Calculated properties

C₁₀H₈N₄O₃S (P2₁) / r2SCAN+rVV10 / electron mass (along b): 2.4 m_e / electron mass (along a): 12 m_e